Calculated properties

We ran ωB97X-D3(BJ) on the gas-phase abstraction MoCp2Cl2 + SiH3 → MoCp2Cl + SiH3Cl and found that its partial atomic charge (Hirshfeld) on Mo in product 1 is 0.41 e, its Si–Cl internuclear separation for the new bond in the second-listed product is 2.05 Å, its Mayer's bond order for the new silicon-chlorine bond in the second-listed product is 1.13 and its Hirshfeld charge on Si in the second product is 0.34 e.